[HISS] SnNb₇ (space group I4/mmm): DOS near EF (about ±0.2 eV) = 0.918 states/eV per atom
[DFT-PBEsol] Ba2MgAgAl4 (space group C2/m), -1.6% uniaxial strain along [010]: DOS near EF (about ±0.2 eV) = 0.684 states/eV per atom, E_strain = 1.293 meV/atom, uniaxial stress σ (positive in tension) = -0.955 GPa